When MoO2Br2 (Cc) is calculated with r2SCAN meta-GGA, the powder SHG coefficient is 7.55 pm/V, the maximum second-order NLO coefficient d for co-polarized fundamental and SH waves is 13.7 pm/V and the Miller coefficient is 0.093 pm/V.

We ran r2SCAN meta-GGA on MgSrBaP2 (#36) and found that its powder SHG coefficient is 11.0 pm/V, its maximum second-order NLO coefficient d for co-polarized fundamental and SH waves is 27.1 pm/V and its Miller coefficient is 0.046 pm/V.

We ran r2SCAN meta-GGA on TaDy3O7 (#20) and found that its powder SHG coefficient is 0.15 pm/V, its maximum second-order NLO coefficient d for co-polarized fundamental and SH waves is 0.21 pm/V and its Miller coefficient is 0.005 pm/V.

We ran r2SCAN meta-GGA on RbZn2(BO3)Br2 (R32) and found that its powder SHG coefficient is 0.44 pm/V, its maximum second-order NLO coefficient d for co-polarized fundamental and SH waves is 0.64 pm/V and its Miller coefficient is 0.120 pm/V.

We ran r2SCAN meta-GGA on LaBi5O9 (Cm) and found that its powder SHG coefficient is 13.7 pm/V, its maximum second-order NLO coefficient d for co-polarized fundamental and SH waves is 17.1 pm/V and its Miller coefficient is 0.135 pm/V.

When TlIO3 (thallium iodate) (#160) is calculated with r2SCAN meta-GGA, the powder SHG coefficient is 6.03 pm/V, the maximum second-order NLO coefficient d for co-polarized fundamental and SH waves is 7.88 pm/V and the Miller coefficient is 0.172 pm/V.

When MgGa2SnN4 (I-42m) is calculated with r2SCAN meta-GGA, the powder SHG coefficient is 4.47 pm/V, the maximum second-order NLO coefficient d for co-polarized fundamental and SH waves is 6.11 pm/V and the Miller coefficient is 0.042 pm/V.

We ran r2SCAN meta-GGA on TaInMg2N4 (#121) and found that its powder SHG coefficient is 7.24 pm/V, its maximum second-order NLO coefficient d for co-polarized fundamental and SH waves is 9.90 pm/V and its Miller coefficient is 0.092 pm/V.

When La2NTeF (#119) is calculated with r2SCAN meta-GGA, the powder SHG coefficient is 23.0 pm/V, the maximum second-order NLO coefficient d for co-polarized fundamental and SH waves is 31.4 pm/V and the Miller coefficient is 0.108 pm/V.

We ran r2SCAN meta-GGA on BeCN2 (#119) and found that its powder SHG coefficient is 0.74 pm/V, its maximum second-order NLO coefficient d for co-polarized fundamental and SH waves is 1.02 pm/V and its Miller coefficient is 0.048 pm/V.

When SrYAl3O7 (Cmm2) is calculated with r2SCAN meta-GGA, the powder SHG coefficient is 0.26 pm/V, the maximum second-order NLO coefficient d for co-polarized fundamental and SH waves is 0.35 pm/V and the Miller coefficient is 0.030 pm/V.

When orthorhombic CZSiS is calculated with r2SCAN meta-GGA, the powder SHG coefficient is 4.66 pm/V, the maximum second-order NLO coefficient d for co-polarized fundamental and SH waves is 9.25 pm/V and the Miller coefficient is 0.025 pm/V.

When Zn2MgSe3 (#9) is calculated with r2SCAN meta-GGA, the powder SHG coefficient is 11.8 pm/V, the maximum second-order NLO coefficient d for co-polarized fundamental and SH waves is 16.9 pm/V and the Miller coefficient is 0.124 pm/V.

When SmCsSiS4 (#19) is calculated with r2SCAN meta-GGA, the powder SHG coefficient is 0.59 pm/V, the maximum second-order NLO coefficient d for co-polarized fundamental and SH waves is 0.81 pm/V and the Miller coefficient is 0.016 pm/V.

We ran r2SCAN meta-GGA on LiMgN2H18B3 (#176) and found that its powder SHG coefficient is 0.00 pm/V and its maximum second-order NLO coefficient d for co-polarized fundamental and SH waves is 0.00 pm/V.

When chalcopyrite beryllium silicon nitride (#122) is calculated with r2SCAN meta-GGA, the powder SHG coefficient is 1.31 pm/V, the maximum second-order NLO coefficient d for co-polarized fundamental and SH waves is 1.80 pm/V and the Miller coefficient is 0.037 pm/V.